First-principles data

the loss of one O atom from adsorbed CH2CO to the Ru(10-11) surface, leaving CH2C* and O* was studied in harmonic transition-state theory on RPBE//rev-vdW-DF2, where its log10 of the rate constant of the forward reaction in s⁻¹ at 200 °C equals 4.7, its log10 of the rate constant of the forward reaction in s⁻¹ at 300 °C equals 6.2, its log10 of the rate constant of the forward reaction in s⁻¹ at 400 °C equals 7.3, its common logarithm of the rate constant of the back reaction in s⁻¹ per site, at 300 °C and unit coverages equals -2.1 and its log10 of the reactive sticking coefficient at 300 °C equals -0.1.

Within harmonic transition-state theory on optB88-vdW//rev-vdW-DF2, the surface reaction N2H4(ads) + F(ads) → NH2NH(ads) + HF(ads) on Mo(110) (remark: the same calculation in rev-vdW-DF2 missed its lab check on barriers; a lower minimum lies just before the saddle) is found to have a log₁₀(k_1/s⁻¹), forward step, per site with θ = 1 for each adsorbed reactant, T = 200 °C of 4.8, a log₁₀(k_1/s⁻¹), forward step, per site with θ = 1 for each adsorbed reactant, T = 300 °C of 6.1 and a log₁₀(k_1/s⁻¹), forward step, per site with θ = 1 for each adsorbed reactant, T = 400 °C of 7.0.